{"compound": "In₂AuAg₃Y₂", "space_group": "P4̄m2", "method": "PET-MAD-S 1.6 (machine-learned potential)", "volume [Å³ per atom]": 21}